First-principles data

compound  symmetry  system  functional  remark  result
BMe3 adsorbed on β-Si3N4(0001) with 6.0 NH2 and 6.0 NH per nm²  -  molecular adsorption, coverage 0.67 nm⁻²  r²SCAN+rVV10  -  deformation energy of the surface 0.42 eV; deformation energy of the adsorbate 0.95 eV; interaction energy of the deformed adsorbate and surface -2.23 eV; nonlocal dispersion term of the adsorption energy -0.33 eV
geminal-silanol-terminated α-quartz SiO2(0001) (9.7 OH nm⁻²)  -  etch step (*O)2SiF2 + NH3(g) → (*O)SiF2(NH2) + *OH (NH3 breaking the Si-O back bond), 1.44 nm² surface cell  transition-state theory on HSE06-D3(BJ)//r²SCAN+rVV10 with a ωB97M-V cluster correction  r2SCAN+rVV10 missed its lab check on barriers; a higher saddle may lie on the way  log10 of the rate of crossing the barrier in s⁻¹ (from the gas at 1 Torr, per free site, 250 °C) -9.1; log10 of the rate of crossing the barrier in s⁻¹ (from the gas at 1 Torr, per free site, 600 °C) -4.9; log10 of the rate constant of crossing the barrier in s⁻¹ (from the adsorbed state, 25 °C) -18.7; log10 of the rate constant of crossing the barrier in s⁻¹ (from the adsorbed state, 250 °C) -6.0; log10 of the rate constant of crossing the barrier in s⁻¹ (from the adsorbed state, 600 °C) 0.7
monoclinic HfO2  P21/c  F on O's site next to a vacancy of O, on the O site with 3 Hf neighbours at a mean 2.08 Å and the O site with 3 Hf neighbours at a mean 2.08 Å, net spin 0 μB at charge +3 and 1 μB at charge +2  DD-r²SCAN  the pair isn't bound at some charges  mass-weighted displacement ΔQ between the charge states (+3/+2) 3.68 amu^½ Å; largest displacement of an atom between the charge states (+3/+2) 0.23 Å
ZrAu3  Pmmn  r2SCAN structure, axes a < c < b  DFT-PBEsol  -  product ρλ of resistivity and mean free path (constant mean free path, along a) 17.4 ×10⁻¹⁶ Ω m²; product ρλ of resistivity and mean free path (constant mean free path, along b) 9.30 ×10⁻¹⁶ Ω m²; product ρλ of resistivity and mean free path (constant mean free path, along c) 20.4 ×10⁻¹⁶ Ω m²; product ρλ of resistivity and mean free path (constant mean free path, from the conductivity's mean over directions) 14.0 ×10⁻¹⁶ Ω m²
conversion of adsorbed MoHCl4 and adsorbed hydrogen into adsorbed MoCl4 and adsorbed H2 on Mo(110)  -  -  RPBE//rev-vdW-DF2  this method puts whole depositions too far uphill  reaction energy (each species adsorbed separately) -0.27 eV
h-BN-like GaN with 8.33% Sc substitution on the cation sublattice, layers constrained to be planar  -  wz (0001) in-plane lattice, ε_∥ = -1%, 1 SQS, Ga44Sc4N48  DFT-r2SCAN  not checked against measurements  lattice constant a 3.180 Å; lattice constant c 5.245 Å
gas-phase dissociative electron attachment e⁻ + B(NHMe)3 → B(NHMe)2⁻ + NHMe  -  -  PBE0-D3(BJ)//ωB97X-D3(BJ)  not checked against measurements  thermochemical threshold energy at 0 K 4.85 eV
a-MoO3 (4.1 OH/nm², model of Mo native oxide) vs. a-SiO2 (4.1 OH/nm²)  -  initial uptake of HfCl4 after the inhibitor 3-hexyne (100 Pa; a layer with a one-molecule gap in each cell wherever it stays), partial pressure of the precursor: 10 Pa  transition-state theory on r²SCAN+rVV10 (no better than guessing on published processes)  this method missed its lab check on sticking probabilities; first steps on ideal surfaces, not a film's selectivity; one patch of a glass that a learned potential made; the slab has a lower form; this approach missed its lab check on selectivity; uptake on oxidised Mo is rough  log10 of the uptake rate on oxidised Mo over that on SiO2 (150 °C) 0.0; log10 of the uptake rate on oxidised Mo over that on SiO2 (250 °C) -1.1; log10 of the uptake rate on oxidised Mo over that on SiO2 (350 °C) -1.1
gas-phase ion-pair formation e⁻ + Al2Me6 → AlMe3⁺ + AlMe3⁻ + e⁻  -  -  B2GP-PLYP-D3(BJ)//ωB97X-D3(BJ)  not checked against measurements  thermochemical threshold energy at 0 K 9.79 eV
monoclinic YAl3N4  Cm  Mg_Y center, atomically ordered alloy, each species in equilibrium with its pure elemental phase  r²SCAN with HSE06 band edges  not checked against measurements  formation energy with Fermi level in mid gap 0.93 eV; most stable charge with Fermi level in mid gap -1 e
wurtzite Al0.67Sc0.33N(0001) film sandwiched between two Pt(111) electrodes under short-circuit boundary conditions  -  8 cation planes thick, ordered alloy with zigzag chains of the rarer cation, fcc Pt strained to fit the film, abrupt single-domain model, with 1/3 N removed and 1/3 O added for each outermost cation at its top interface, polarized away from the top interface, planes counted from the interface that the polarization points away from  r²SCAN+rVV10  not checked against measurements  out-of-plane polar cation-anion offset in cation plane 8 0.56 Å
one germanium atom incorporated on the silicon sublattice in the outermost plane of the silicon-terminated (10-12) face of NbSi2  -  -  r²SCAN+rVV10 on rescaled rev-vdW-DF2 geometries  the same calculation in rev-vdW-DF2 missed its lab check on pure metals  substitution energy (Ge taken from solid Ge, Si returned to solid Si) -0.16 eV; segregation energy (from the like site 4.1 Å deep, negative if this site is favored) -0.54 eV
Al diffusion along the Σ5 (210)[001] symmetric tilt grain boundary in fcc Cu  -  -  DFT-r2SCAN  this method missed its lab check  activation energy including any defect formation (along [001]) 0.90 eV; activation energy including any defect formation (along [1-20]) 0.90 eV; activation energy in the easiest direction minus the bulk's -0.99 eV; activation energy in the easiest direction minus the bulk's, plus the segregation energy -1.15 eV
adsorbate-free Si(001)-(2x1)  -  band of the Si-Si stretch of SiH2 bonded to Cl and Si (mixed with the motion of the slab's own bonds; one mode per cell) at the reacting site after the step SiH3Cl(g) → SiH2Cl* + H* (at the two atoms of one dimer (bare Si and bare Si)), cell area 2.4 nm²  rev-vdW-DF2  the product may have lower forms  mean length of the stretching bonds 2.343 Å
(001)-oriented polar orthorhombic Hf0.5Zr0.5O2 (space group Pca2_1) between short-circuited (110)-oriented tungsten electrodes  -  abrupt single-domain model, ordered alloy of 8 cation layers, bcc W coherently strained to the film, cubic fluorite as the polarization reference, 1/2 ML of F added at the top interface (1 ML = one per outermost cation)  TASK on r²SCAN+rVV10 geometries  not checked against measurements  difference between the polarities in the two interfaces' mean electron barrier (polarized up minus down) 0.17 eV
aqueous conversion of [CrCl(H2O)4]⁺ (square pyramidal, quintet) to [CrCl(H2O)3]⁺ (square planar, quintet)  -  equation balanced using liquid H2O  PBE0-D3(BJ)/SMD//B3LYP-D4 with no outer waters  not checked against measurements  standard Gibbs energy change at 25 °C 8.0 kJ/mol